First-principles data

| Crystal | Symmetry | System | Theory | Remark | Result |
|---|---|---|---|---|---|
| C | Fd-3m, #227 | boron at a substitutional site next to sulfur at a substitutional site, charge 0, spin 1/2, about Cs symmetry, nucleus: C with 3 C at 1.51 to 1.54 Å and 1 S at 1.76 Å, 1.76 Å from the atom with the most spin | HSE06 hybrid DFT | - | smallest-magnitude principal component of the carbon-13 HFC tensor 109 MHz; intermediate-magnitude principal value of the ¹³C hyperfine tensor 109 MHz; largest-magnitude principal value of the ¹³C hyperfine tensor 128 MHz; core contribution to A_iso(¹³C) -4.63 MHz |
| gas-phase reaction of AlF3 with CH3C(O)OH to form Al(CH3C(O)O)F2 by proton transfer and HF elimination | - | - | transition-state theory with Eckart tunneling on r2SCAN-D4//ωB97X-D3(BJ) | the same calculation in ωB97M-V missed its lab check on rates; in ωB97M-V at 300 °C it's limited by collisions, so only an upper bound; overstated, as the saddle lies below the reactants; the pair may be trapped as a complex | log10(k∞/cm³ molecule⁻¹ s⁻¹) at 100 °C -9.4; log10(k∞/cm³ molecule⁻¹ s⁻¹) at 200 °C -9.4; log10(k∞/cm³ molecule⁻¹ s⁻¹) at 300 °C -9.5; log10(k∞/cm³ molecule⁻¹ s⁻¹) at 400 °C -9.8 |
| NiSi | Pnma, #62 | isolated [001] nanowire with a diameter of 1.51 nm, made, 84-atom Ni42Si42 repeat unit | r2SCAN meta-GGA | not checked against measurements; partly reconstructed from the ideal cut | excess energy with respect to bulk at 0 K 0.399 eV/atom; excess energy per unit nominal surface area at 0 K 2.03 J/m² |
| amorphous In-Ga oxide (In:Ga = 1:2) | - | H atom (neighbours Ga at 1.78 Å (which has 4 O), In at 1.95 Å (4 O); nearest O at 2.36 and 2.39 Å) at interstitial H (charge -1; as H on metal; nearest metals Ga at 1.8 Å, In at 2.0 Å, In at 2.7 Å, Ga at 3.2 Å and In at 3.4 Å) | r2SCAN meta-GGA | such values missed their lab check, which had only other elements; a learned potential made the glass; usually not the lowest form at this charge | NQCC C_Q for ²H -0.036 MHz; ηQ 0.87 |
| decomposition of SiH2Cl2* to SiHCl2* + H* on Ru/Si-terminated RuSi(110) in the CsCl structure type, preloaded with 14.4 Si/nm² | - | supercell area of 0.97 nm² | r2SCAN+rVV10//rev-vdW-DF2 | the same calculation in rev-vdW-DF2 missed its lab check on clean surfaces' barriers; it binds differently on the clean surface | ΔETS relative to the clean surface (gas-phase reference for both) 1.95 eV |
| interstitial hydrogen in amorphous indium yttrium oxide (In:Y = 5:1) | - | - | HSE06 (relaxed in HSE06) | a learned potential made the glass; not checked against measurements | standard deviation across sites of the minimum activation energy for a single proton jump to another O, in the +1 charge state 0.26 eV |
| WSi2 | I4/mmm | dissolved Ca, rich limits set by the pure elements or spontaneous vacancies, ignoring other compounds | r2SCAN meta-GGA | this method missed its lab check; may not be converged with the cell's size; this route is in doubt | activation energy for Si-vacancy-mediated diffusion at equilibrium under W-rich conditions, referenced to the most stable site 2.07 eV; activation energy for Si-vacancy-mediated diffusion at equilibrium under Si-rich conditions, referenced to the most stable site 3.24 eV |
| an O vacancy with added N near the interface of amorphous Al2O3 on bixbyite In2O3(001) | - | 1.9 Å into the amorphous Al2O3 from interface 1 | r2SCAN meta-GGA | one site in one model; the same calculation in HSE06 missed its lab check | +1/0 ionization level above the VBM of bixbyite In2O3 1.23 eV |
| AbbA BaaB bilayer of GaSe-type Ga2SeTe with an Se/Se interface, atomic planes Te-Ga-Ga-Se-Se-Ga-Ga-Te from the bottom | - | registry given bottom first, anions in caps | rev-vdW-DF2 with spin-orbit coupling | not checked against measurements | VB edge position at Γ relative to E_vac on the upper side -4.982 eV; VBM weight on layer 1 from the bottom 50 %; VBM weight on layer 2 from the bottom 50 %; Γ-point CB edge position vs. top vacuum level -4.177 eV; layer-resolved CBM weight (layer 1, numbered bottom to top) 50 %; layer-resolved CBM weight (layer 2, numbered bottom to top) 50 % |
| amorphous GaZnO_x (Ga/Zn = 5/1) | - | O atom (bonded to 2 Ga and 1 Zn; 2.95 Å from the defect) at interstitial H (charge -1; as H on metal; nearest metals Ga at 1.6 Å, Zn at 2.0 Å, Ga at 3.1 Å, Zn at 3.1 Å and Zn at 3.2 Å) | r2SCAN meta-GGA | such values missed their lab check; a learned potential made the glass; usually not the lowest form at this charge; includes a lasting rearrangement of the glass | ¹⁷O C_Q 4.40 MHz; ηQ 0.69 |
| perovskite CaTiO3 with 1 Zn for Ti and 2 Nb for Ti in 8 formula units | - | lowest arrangement found, stress-free, space group P1, pseudocubic axes a ≤ b ≤ c | GGA-PBEsol | not checked against measurements; the cell is polar, so this may be a frozen ferroelectric's response; includes local shifts around the defects | ionic polarization P_ion (nominal charges) 5.3 μC/cm² |
| clean rutile SnO2(110) slab | - | ordered monolayer of the alcohol C12H26O (R-OH → RO* + H*, R = dodecyl, H* on a surface anion) | BEEF-vdW on rev-vdW-DF2 geometries | not checked against measurements; sensitive to the slab's thickness; a small difference, which magnifies errors | incremental reaction energy per added molecule (2.33 → 3.11 nm⁻², negative if exothermic) -1.5 eV |
| amorphous In-Ga-Zn-O (In:Ga:Zn = 5:1:3) | - | O atom (bonded to 3 In and 1 Zn at 1.94 to 2.29 Å), quenched, defect-free, sample ID 6 | r2SCAN meta-GGA | such values missed their lab check; a learned potential made the glass | ¹⁷O C_Q 2.55 MHz; ηQ 0.56 |
| a Ge dangling bond (backed by two Si and one Ge) near the interface of SiO2 on relaxed Si0.75Ge0.25(001) | - | 0.9 Å into the Si0.75Ge0.25 from interface 1, total charge 0, reaction: Ge• + HF → Ge-F + H | LC-ωPBE | one path at one site in one model; the released atom ends up bonded, not free; the products have a lower arrangement; not checked against measurements | relative energy of the final state (zero: separated neutral dangling bond and HF gas molecule) 0.53 eV |
| TiSi2 | Cmcm, #63 | lanthanum diffusion via vacancies, replacing silicon, paired with a silicon vacancy, with a < c < b | RPBE on r2SCAN geometries | the same calculation in r2SCAN missed its lab check | activation energy for diffusion with a frozen-in vacancy concentration -0.09 eV |
| GaAlAs2 (P-4m2) with a substitutional Mg concentration of 6.8×10²⁰/cm³ (6.25% of Al lattice sites) | - | neutral dopants arranged periodically in an ordered alloy, cell fixed to the undoped r2SCAN cell | r2SCAN meta-GGA | not checked against measurements | difference in Fermi level depth in the valence band (with SOC minus without, undoped host, rigid bands, equal hole count) 0.087 eV |
| aqueous oxidation of a corner Si(OH)-Si linkage in an H-terminated 10-atom Si cluster that represents the (111) surface, by the ClO⁻ ion | - | concerted oxidation with 3 additional explicit waters, etchant concentration 1 mol L⁻¹ | r2SCAN-D4/SMD//B3LYP-D4 | this method missed its lab check | ΔGRC relative to isolated reactants (T = 25 °C) 7.7 kJ mol⁻¹; Gibbs energy of the transition state relative to the separated reactants (2 Si-O bonds form, Si-Si breaks and O-Cl breaks, 25 °C) 35.4 kJ/mol; Gibbs energy ΔG of the post-reactive complex relative to the reactants at infinite separation (25 °C) -451.6 kJ mol⁻¹ |
| gaseous SiH2(iBu) | - | name: dihydrido(isobutyl)silicon | binary-encounter-Bethe (BEB) theory on G0W0 levels//ωB97X-D3(BJ) | not checked against measurements | total electron impact ionisation cross-section at 10 eV 0.304 Å²; total electron impact ionisation cross-section at 12 eV 0.732 Å²; total electron impact ionisation cross-section at 15 eV 2.55 Å²; total electron impact ionisation cross-section at 20 eV 6.42 Å²; total electron impact ionisation cross-section at 30 eV 11.8 Å²; total electron impact ionisation cross-section at 50 eV 15.7 Å² |
| CuAl2 | I4/mcm, #140 | freestanding 3.11 nm thick membrane with (110) surface orientation, made, 29-layer slab, Al-terminated on both sides, outermost Al–Al interlayer spacing 1.35 Å before relaxation, ordered O adlayer on the top surface at 4.9 atoms/nm², transport along [1-1-1] at 300 K | PBEsol on rescaled r2SCAN geometries | not checked against measurements | conductance per unit width in the ballistic limit 25.4 G₀/nm; ballistic conductance per unit area 0.631 ×10¹⁵ S/m²; ballistic conductance per unit area relative to bulk 0.642; (σ/τ)/(σ/τ)_bulk at equal constant τ 0.463; ballistic conductance normalized to the clean-film value in the same crystallographic direction 0.771 |
| TaSi2 | P6222 | Ir on Si's site | PBEsol on r2SCAN geometries | not checked against measurements | solution energy of Ir relative to bulk Ir and bulk Si 1.10 eV |
| homogeneous gas reaction TiBr4 + GeH2 → Ti(GeH2Br)Br3 (bond insertion) | - | - | transition-state theory with Eckart tunneling on r2SCAN-D4//ωB97X-D3(BJ) | the same calculation in ωB97M-V missed its lab check on rates; overstated, as the saddle lies below the reactants; may be far slower at low pressure | log10(k∞/cm³ molecule⁻¹ s⁻¹) at 100 °C -9.6; log10(k∞/cm³ molecule⁻¹ s⁻¹) at 200 °C -9.9; log10(k∞/cm³ molecule⁻¹ s⁻¹) at 300 °C -10.4; log10(k∞/cm³ molecule⁻¹ s⁻¹) at 400 °C -10.7 |
| Ga2O3 (amorphous) | - | O vacancy holding one H (charge 0; as H on metal; the missing O was bonded to 3 Ga; nearest metals Ga at 1.9 Å, Ga at 2.1 Å, Ga at 2.3 Å, Ga at 3.1 Å and Ga at 3.1 Å) | HSE06 on r2SCAN geometries | not checked against measurements; a learned potential made the glass; this form is never the stable one in HSE06 | In, Ga and H hyperfine-induced ESR width (SD of the full spectrum about its centre) 153.8 mT; residual In, Ga and H hyperfine-induced ESR width without the dominant nucleus (SD of the full spectrum about its centre) 18.3 mT; fractional spin participation ratio in a supercell of approximately 180 atoms 0.026 |
| solid Ru(C8H10)(acac)2 (C8H10 has SMILES C1=CC2C=CC1CC2) | - | crystal type: molecular, space group: P21, formula units per primitive cell: 8 | r2SCAN+rVV10//rev-vdW-DF2 | the same calculation in rev-vdW-DF2 missed its lab check on differences between like compounds | static sublimation energy without vibrational contributions 133.7 kJ mol⁻¹; subl. enthalpy (298 K, ΔE_static − 2RT approximation) 128.7 kJ mol⁻¹ |
| amorphous GaZnO_x (Ga/Zn = 2/1) | - | O atom (bonded to 2 Ga and 2 Zn; 2.67 Å from the defect) at interstitial H (charge -1; as H on metal; nearest metals Ga at 1.6 Å, Zn at 1.9 Å, Ga at 3.0 Å, Ga at 3.3 Å and Ga at 3.6 Å) | r2SCAN meta-GGA | such values missed their lab check; a learned potential made the glass; usually not the lowest form at this charge; includes a lasting rearrangement of the glass | ¹⁷O C_Q 3.95 MHz; ηQ 0.68 |
| Ga vacancy near the interface of coherently strained Al0.25Ga0.75N on GaN(0001) | - | 6.1 Å into Al0.25Ga0.75N from interface 2, the N-polarity (000-1) surface of GaN adjoining Al0.25Ga0.75N, 4 N first neighbours | HSE06 hybrid DFT | one site in one model; this method missed its lab check | vertical trap level above EV of GaN, charge state -1 → -2 2.29 eV; E(q = -2, geometry of q = -1) − E(q = -2, relaxed geometry) 0.62 eV; vertical trap level above EV of GaN, charge state -2 → -1 1.13 eV; E(q = -1, geometry of q = -2) − E(q = -1, relaxed geometry) 0.54 eV; ΔQ = (Σ mi ΔR_i²)^½ between charge states -1 and -2 1.6 amu^½ Å |
| H-terminated 4H-SiC(0001) (one H per top Si) with 6.1 H per nm² replaced by Br | - | removal of one surface atom as SiBr4(g), 0.98 nm² supercell | HSE06//r2SCAN+rVV10 | not checked against measurements; an upper bound; on the hexagonally stacked one of this polytype's two terraces | lowest removal energy found among the sites, with any ligands supplied by the surface 7.74 eV |
| CdSe | P63mc, #186 | sodium interstitial at the I2 intrinsic stacking fault on the (0001) plane, in the q = +1 charge state | r2SCAN (VASP) | - | net atomic charge of Na from Bader analysis, lowest-energy site in the fault 0.8 e; minimum Na–Cd separation for the most stable site within the fault 2.949 Å; Bader charge of Na far from the fault 0.8 e; minimum Na–Se distance far from the fault plane 2.894 Å |
| CuAu-I ordered In0.5Ga0.5As | P-4m2, #115 | tantalum-for-gallium substitution, (001) layers occupied alternately by In and Ga (in practice a mostly random solid solution), charge q = +2 | r2SCAN meta-GGA | - | average net Bader charge of 4 arsenic atoms at a distance of 2.5 Å from the defect centre -0.84 e; average net Bader charge of 8 indium atoms at a distance of 4.2 Å from the defect centre 0.71 e; average net Bader charge of 4 gallium atoms at a distance of 4.2 Å from the defect centre 0.68 e |
| bilayer of GaSe-type GaInS2 (S-Ga-In-S from the bottom) on SnSe2 in AbC AbbA stacking | - | stacking sequence read from the bottom up, capital letters denote anions, lattice-matched by strain | HSE06-D3(BJ) on r2SCAN+rVV10 geometries | not checked against measurements | electrostatic potential of the top vacuum region relative to the bottom one -350.4 mV |
| substitution step from [WO3(OH)]⁻ to [WO2(C2H2O3)(OH)]⁻ in water (C2H4O3 consumed, H2O released) | - | ligand, in any protonation state: glycolate | LC-ωPBE-D3(BJ)/SMD//B3LYP-D4 with no outer waters | not checked against measurements, and ωB97M-V/SMD's mean absolute error on binding constants is 9.3 log units | common logarithm of the reaction equilibrium constant at 25 °C 6.7 |
| orthorhombic (oIII, Pca2_1) Hf0.5Zr0.5O2 with 1.56% of its oxygen sites left vacant without charge compensation | - | +2% biaxial strain relative to the polar phase's (001) plane, lowest-energy orientation for this phase, one Hf16Zr16O63 SQS cell | r2SCAN+rVV10 | - | V per cation 34.24 Å³; average in-plane stress (positive = tensile, negative = compressive) 6.7 GPa |
| ordered Sc0.125Al0.875N | Cm, #8 | bismuth-for-aluminum substitution, chemically ordered alloy, 2a site, 4 N neighbors, mean bond length 1.91 Å | r2SCAN with HSE06 band edges | spin-orbit coupling matters here, and is left out; the host's gap may be too narrow | (2+/+) thermodynamic transition level above the valence band edge 1.68 eV; (2+/+) thermodynamic transition level below the conduction band edge 3.67 eV; (+/0) thermodynamic transition level above the valence band edge 2.33 eV; (+/0) thermodynamic transition level below the conduction band edge 3.01 eV; (0/-) thermodynamic transition level above the valence band edge 4.33 eV; (0/-) thermodynamic transition level below the conduction band edge 1.01 eV |